When O4RuW(100) (Cmmm) (t_film = 10.1 Å) is calculated with DFT (PBEsol), the average nearest-neighbor distance is 1.921 Å, the film thickness t from the outermost nuclear positions is 9.770 Å and the shortest interatomic distance is 1.801 Å.
We ran LAK on Hf2O8SiSn (I-4m2) (remark: doubtful) and found that its direction-averaged hole mass mh (harmonic mean) is 3.491 m0.